Calculated properties

Q: What does LAK on r2SCAN geometries give for an O atom (bonded to 1 In, 1 Ga and 1 Zn; 3.84 Å from the defect) at an O vacancy holding one H (charge +1; as H on metal; the missing O was bonded to 2 In and 2 Zn; nearest metals In at 1.9 Å, In at 2.4 Å, Zn at 2.8 Å, Zn at 2.8 Å and Zn at 3.0 Å) in a-InGaZnO4 (cooling rate 270 K/ps) (remark: such values missed their lab check; a learned potential made the glass)?
A: The ¹⁷O QCC (C_Q) is 4.09 MHz.